Computed values

trigonal lithium niobate, Ag replacing Li (AgLi), 1 out of 8 by DFT-r2SCAN => cell parameter a 5.212 Å, unit cell dimension c 13.90 Å, mean dopant-site bond length (CN = 6) 2.454 Å, relative change in mean atomic volume 3.068 %
Cl1 H1 Li2 O1 in P4mm, no. 99 by rVV10 (remark: doubtful) => hole effective mass (harmonic mean over directions) 1.605 m₀
InP in P42/mnm, (100) surface, 14.3 Å film by DFT-PBEsol => electron affinity 4.24 eV [experiment: InP (F-43m): electron affinity = 4.3 eV ((100) face, cleaned and annealed surface, UV photoemission)]
Ga3 In1 N2 Sb2 in C2, no. 5, Sn replacing Sb (SnSb), x_Sn = 12.5% by r2SCAN+SOC => N(E) within ~0.4 eV of E_F 0.165 states/eV per atom
fluorite-type platinum dialuminide in Fm-3m, no. 225, In replacing Pt (InPt), 1 out of 16 by DFT-r2SCAN => N(E) within ~0.4 eV of E_F 0.351 states/eV per atom
B1 K3 P2(1 1 0) surface in C2/c, no. 15, 12.3 Å thin film by r2SCAN+D3(BJ) => electron affinity 1.13 eV
B2 C2 Mg1(0 0 1) surface in Pnnm, no. 58, 9.7 Å thin film by DFT-HSE06 => electron affinity 3.34 eV
BaCrO4 (barium chromate) in I41/amd, no. 141, (1 1 0) surface, 8.3 Å thin film by AM05 => computed bandgap energy 2.54 eV [experiment: bulk BaCrO4 (Pnma): band gap = 2.63 eV]
Sc4P3Te in P63/mmc, N substituting for P (site 1 of 2), 1 in 18 by r2SCAN+SOC (remark: doubtful: it includes the strain energy of another functional's geometry) => energy of substitution 0.85 eV
Al2 Li2 S1 Se3 in C2, no. 5 by PET-MAD-S 1.6 (machine-learned potential) => transverse acoustic velocity v_T in polycrystalline form 2.590 km s⁻¹, Debye temperature from elastic constants 305.1 K
Rh1 Si2 Ti2(1 0 0) surface in P4/mbm, no. 127, 6.1 Å thin film by r2SCAN+SOC => vacuum work function 4.18 eV
Ag3 Sb1 Se3 in R-3, no. 148, P replacing Sb (PSb), 1 out of 4 by DFT-HSE06 => cell parameter a 7.521 Å, unit cell dimension c 21.32 Å, mean dopant-site bond length (CN = 6) 2.879 Å, relative change in mean atomic volume 1.260 %
N5 Nb2 Zr3 in C2/m, no. 12 by BEEF-vdW => N(E) within ~0.2 eV of E_F 0.329 states/eV per atom
Al1 Cu1 W1 in P3112, no. 151 by DFT-PBEsol => formation energy from the elements 0.20 eV atom⁻¹
L12 NbRu3, Gd replacing Nb (GdNb), 1 out of 8 by DFT-HSE06 => N(E) within ~0.4 eV of E_F 0.863 states/eV per atom, spin polarisation near the Fermi level 0.80 %, M_tot per cell 6.846 μB, largest atomic spin magnetic moment 7.061 μB
Ag4 Ge2 Sr1 in P2/m, no. 10, neutral vacancy on the Ge sublattice (VGe), 28-atom supercell, referenced to the pure elements by SevenNet-l3i5 (machine-learned potential) => defect formation enthalpy ΔH_f 0.91 eV